| formula | space group | system | method | remark | result |
|---|---|---|---|---|---|
| W | Im$\bar{3}$m | Sb randomly substituted for W, 3.0 per 100 lattice sites | r2SCAN on PBEsol geometries | - | approximate relative contribution of tungsten to the PDOS at E$_F$ 99 %; approximate relative contribution of antimony to the PDOS at E$_F$ 1 % |
| Al | Fm$\bar{3}$m | Ta randomly substituted for Al, 2.9 per 100 lattice sites | r2SCAN on PBEsol geometries | - | approximate relative contribution of aluminum to the PDOS at E$_F$ 75 %; approximate relative contribution of tantalum to the PDOS at E$_F$ 25 % |
| Al$_3$Y | P6$_3$/mmc | anti-site disordering, long-range order parameter 0.00, where 1 is ordered and 0 random | r2SCAN on PBEsol geometries | the lattice partly rebuilt itself on relaxing; a cell changed shape, which a film might not allow | approximate relative contribution of yttrium to the PDOS at E$_F$ 69 %; approximate relative contribution of aluminum to the PDOS at E$_F$ 31 % |